Compound & Case & Theory & Remark & Shortest edge of the pseudocubic cell [Å] & Middle edge of the pseudocubic cell [Å] & Longest edge of the pseudocubic cell [Å] \\
\hline
Pca2₁ Hf0.5Zr0.5O2 with 6.25% Ce on the cation sites & in-plane cell vectors of the polar phase's (001) plane scaled by -2% biaxial strain, own orientation of lowest energy, one special quasi-random Hf15Zr15Ce2O64 cell & PBEsol & not checked against measurements & 4.960 & 5.155 & 5.281 \\
silicon-doped tetragonal ZrO2 (P42/nmc) with 3.12% of cation sites taken by Si and 1.56% of O sites empty without charge compensation & fully relaxed, single Zr31SiO63 SQS & r2SCAN+rVV10 & not checked against measurements & 5.073 & 5.073 & 5.179 \\
monoclinic (P21/c) ZrO2 with Sr on 3.12% of the cation sites and Ta on 6.25% of the cation sites & stress-free, one quasi-random Zr29Ta2SrO64 cell & HSE06 & not checked against measurements & 5.156 & 5.205 & 5.327 \\
Hf0.5Zr0.5O2 in the monoclinic P21/c phase & in-plane cell vectors of the polar phase's (001) plane scaled by +3% biaxial strain, own orientation of lowest energy, one special quasi-random Hf16Zr16O64 cell & r²SCAN & not checked against measurements & 5.108 & 5.202 & 5.425 \\